Task: estimate the HSE06 result for ZnMn2S4 [No. 141].
Answer: density 3.87 g/cm³ and energy above competing phases 160 meV/atom

Q: What does r²SCAN give for LaNiZn [P-62m]?
A: The density is 7.38 g/cm³, the energy above competing phases is 7 meV/atom, the cohesive energy is 3.69 eV/atom and the states at Fermi level is 0.70 per eV per atom.

Q: What does r²SCAN+rVV10 give for ZnSc2S4 [No. 227]?
A: The density is 3.29 g/cm³, the energy above competing phases is 2 meV/atom and the cohesive energy is 5.06 eV/atom.

Q: What does r²SCAN give for TaZn2Ga [P4/mmm]?
A: The density is 10.67 g/cm³, the energy above competing phases is -4 meV/atom, the cohesive energy is 3.62 eV/atom and the states at Fermi level is 0.18 per eV per atom.